BiSb3Te6 (R3m), -1.2% [1-100] uniaxial strain; PBE+D3(BJ); energy relative to the unstrained structure 0.738 meV/atom; uniaxial stress (tension positive) -0.622 GPa
carbon, isolated sheet, +1% in-plane uniaxial strain perpendicular to the shortest lattice vector; GFN1-xTB (tight binding); energy relative to the unstrained structure 2.788 meV/atom; σ2D (uniaxial, tensile positive) 3.405 N/m
Mg4Zn3O7 (R-3m), +3% uniaxial strain along [1-100], other dimensions held; SevenNet-0 (machine-learned potential); energy relative to the unstrained structure 7.023 meV/atom; uniaxial stress (tension positive) 7.525 GPa
ordered Sn0.125Si0.875C (Pm), +1.5% (001) biaxial strain, out-of-plane dimension fixed; PET-OMAD-S (machine-learned potential); energy relative to the unstrained structure 7.962 meV/atom; average of the two in-plane principal stresses (tension taken as positive) 7.490 GPa
L12 Cu3Au, uniaxially strained by +3% along [001], zero transverse strain; CHGNet 0.3.0 (machine-learned potential); energy relative to the unstrained structure 5.649 meV/atom; uniaxial stress (tension positive) 4.369 GPa
berlinite aluminium phosphate (P3121), +2.4% [1-100]/[11-20] shear strain; PBE; energy relative to the unstrained structure 0.812 meV/atom; shear stress σs 0.757 GPa
Zn2HgCdS4 (Cm), -1.2% (010) biaxial strain; Stillinger-Weber (force field); energy relative to the unstrained structure 2.906 meV/atom; average of the two in-plane principal stresses (tension taken as positive) -1.766 GPa
sodalite-type Al6Cd4O12S, -1% [111] uniaxial strain; PBE; energy relative to the unstrained structure 0.533 meV/atom; uniaxial stress (tension positive) -1.016 GPa